First-principles data

formula  space group  theory  volume [Å³ per atom]
Na2CdO2  Pna21  r2SCAN  14.2